1. amorphous Al37Sr35Si28 oxynitride with 15% N: DFT (r2SCAN) (remark: a learned potential made the glass) static dielectric constant ε0 9.312
2. amorphous Ge21Sn6Te38Se35: r2SCAN+rVV10 (remark: a learned potential made the glass; this method failed its lab check; its conductivities tend to be low) vibrational thermal conductivity at 600 K in the Allen–Feldman model 0.128 W/(m K)